Computed values

MgTlBiCl₆ (space group P312, trigonal), under biaxial strain of +1.2% in the (11-20) plane
functional: DFT (PBEsol)
cell volume per atom: 30.7 Å3/atom

TiIrCoAl (space group F-43m, cubic), at 12 GPa
functional: DFT (r2SCAN)
cell volume per atom: 12.8 Å3/atom

RaS2 (space group C2/c), +0.8% biaxial strain in the (001) plane
functional: DFT (r2SCAN)
cell volume per atom: 32.4 Å3/atom

NaSrSb (space group F-43m)
functional: PET-OMAD-S (machine-learned potential)
cell volume per atom: 36.0 Å3/atom